{"formula": "alabandite (manganese monosulfide)", "xc": "r²SCAN+rVV10", "bulk modulus [GPa]": 87, "experiment": "bulk modulus 81 GPa (298 K, isothermal)"}
{"formula": "Ti2NbC3", "sg": "Pnma", "xc": "PBEsol", "bulk modulus [GPa]": 287}
{"formula": "sodium gallium arsenide (Na6GaAs3)", "sg": "P2_1/c", "xc": "r²SCAN+rVV10", "bulk modulus [GPa]": 30}
{"formula": "Zn3In2F8", "sg": "C2/m", "xc": "r²SCAN+rVV10", "bulk modulus [GPa]": 23}
{"formula": "SrFe2O6", "sg": "P-31m", "xc": "r²SCAN+U", "bulk modulus [GPa]": 109}
{"formula": "potassium yttrium copper selenide (K2Y4Cu4Se9)", "sg": "C2/m", "xc": "r²SCAN", "bulk modulus [GPa]": 50}
{"formula": "bismuth scandium oxide (Bi3ScO6)", "sg": "R-3", "xc": "r²SCAN", "bulk modulus [GPa]": 70}
{"formula": "cesium magnesium bromide (Cs4MgBr6)", "sg": "R-3c", "xc": "r²SCAN+rVV10", "bulk modulus [GPa]": 16}